{"compound": "AlSb", "space_group": "F-43m", "system": "interstitial Ta, with the pure elements as reservoirs", "method": "HSE06", "remark": "a lower state may be missing; a hybrid suits this metal reservoir poorly; not checked against measurements", "formation energy for EF in the middle of the band gap [eV]": 3.36, "equilibrium charge state for a mid-gap Fermi level [e]": 1, "formation energy (charge +2, Fermi level at VBM) [eV]": 1.84, "formation energy (charge +1, Fermi level at VBM) [eV]": 2.48, "formation energy (charge 0, Fermi level at VBM) [eV]": 3.52, "formation energy (charge -1, Fermi level at VBM) [eV]": 4.93}
{"compound": "cadmium telluride", "space_group": "F-43m", "system": "interstitial helium at a coherent (111) twin boundary, ortho-twin, in the 0 charge state", "method": "HSE06 on r2SCAN geometries", "remark": "not checked against measurements", "segregation energy for the most stable site in the planar fault, with negative values meaning binding [eV]": -0.079}
{"compound": "non-crystalline In-Ga oxide of metal composition In:Ga = 2:1", "system": "O atom (bonded to 2 In and 1 Ga at 1.81 to 2.20 Å), pristine, quenched model 2", "method": "HSE06 on r2SCAN geometries", "remark": "such values missed their lab check; a learned potential made the glass", "NQCC C_Q for ¹⁷O [MHz]": -4.02}
{"compound": "amorphous InGaZnO4", "system": "O atom (of a hydroxyl; neighbours Ga at 1.89 Å (which has 4 O), Ga at 1.92 Å (4 O); H at 1.003 Å; 1.0 Å from the defect) at interstitial H (charge -1; as a hydroxyl; nearest metals Ga at 2.3 Å, In at 2.4 Å, Ga at 2.4 Å, Ga at 2.6 Å and In at 3.0 Å)", "method": "r²SCAN", "remark": "not checked against measurements; a learned potential made the glass; metals trap two of the electrons, and in HSE06 such forms are almost never as stable as charge +1; includes a lasting rearrangement of the glass; without the cell's charged background, about 0.2 eV higher per unit of positive charge; with the core hole its sign may differ", "initial-state chemical shift of the O 1s binding energy from its mean in the defect-free film [eV]": 0.74, "O 1s binding energy shift in the initial-state approximation, relative to the same atom without the defect [eV]": 0.92}
{"compound": "the reaction CH2NH* → CH2* + NH* on Al/Ir-terminated IrAl(110)", "method": "rev-vdW-DF2", "remark": "this method missed its lab check", "activation energy from the adsorbed reactant [eV]": 0.97, "energy of the activated complex relative to the reactant in the gas phase [eV]": -0.70}
{"compound": "*CH2CC → *CHCC + *H over Ru(10-11)", "method": "rev-vdW-DF2", "remark": "this method missed its lab check", "activation energy from the adsorbed reactant [eV]": 0.49}
{"compound": "the gas-phase ion-pair formation e⁻ + BH2Br → BHBr⁺ + H⁻ + e⁻", "method": "ωB97M-V//ωB97X-D3(BJ)", "remark": "not checked against measurements", "thermochemical reaction threshold ΔE(0 K) [eV]": 11.07}
{"compound": "gas-phase dissociation n-C6H14 → CH3CH2CH2CH2CH2 + CH3", "system": "parent molecule: hexane", "method": "r2SCAN-D4//ωB97X-D3(BJ)", "remark": "not checked against measurements", "bond dissociation energy at 0 K [eV]": 3.40}
{"compound": "α-cristobalite SiO2(101) with 4.9 single silanols per nm²", "system": "band of the O-H stretch of OH bonded to Hf (the higher in wavenumber of 2 such; one mode per cell) at the reacting site after the step Hf-O-H* + SiH3(NiPr2) → Hf-O-SiH3* + HNiPr2 (earlier: HfCl4 binds at O-H and loses Cl as HCl, then H2O replaces the grafted group's Cl with OH, releasing HCl (three times)), 1.6 nm² cell", "method": "rev-vdW-DF2", "remark": "the product may have lower forms", "d_avg of the bonds involved in the stretching mode [Å]": 0.969}
{"compound": "tungsten disilicide", "space_group": "I4/mmm", "system": "random distribution of P on the Si sublattice, Si-site fraction 9%, overall site fraction 5.8/100, no phonons, direction-averaged", "method": "PBEsol + Kubo-Greenwood", "remark": "not checked against measurements; the extrapolation to zero broadening is over 20% unsure; the host has few or slow carriers, so it may be off severalfold", "residual resistivity ρ0 [micro-ohm cm]": 28.1, "specific residual resistivity of the defects ρ0/c [μΩ cm per % of sites]": 4.8}
{"compound": "pair of neutral Ca and Ta atoms in vacuum", "system": "lowest state found, E(AB) − E(A) − E(B)", "method": "scalar-relativistic LDA", "remark": "not checked against measurements", "pair potential V(r) at r = 0.7 Å [eV]": 605.8, "pair potential V(r) at r = 0.8 Å [eV]": 360.5, "pair potential V(r) at r = 0.9 Å [eV]": 219.1}
{"compound": "W–O bond cleavage in WO2(OH)-OWO2OH (a cluster model of WO3) by HF in aqueous solution", "system": "explicit solvation by 3 further H2O, 1 mol dm⁻³ etchant, mechanism in which the metal first coordinates the new ligand", "method": "DLPNO-CCSD(T)/CBS//B3LYP-D4 plus ωB97M-V/SMD solvation", "remark": "this method missed its lab check; includes the metal's uptake of water; the metal may hold too few waters; forms with a further bridge, which can be much lower, were left out", "ΔG of the reactant complex vs. separated reactants (25 °C) [kJ/mol]": 0.8, "Gibbs energy with respect to the infinitely separated reactants of the intermediate with the bond intact and a new group other than water coordinated to the metal at 25 °C [kJ/mol]": -46.1, "relative free energy of TS2 at 25 °C (W-O cleavage, separated reactants taken as zero) [kJ/mol]": 13.1, "relative free energy of the product complex (PC) at 25 °C, with the sum of the isolated reactants set to zero [kJ/mol]": 7.7}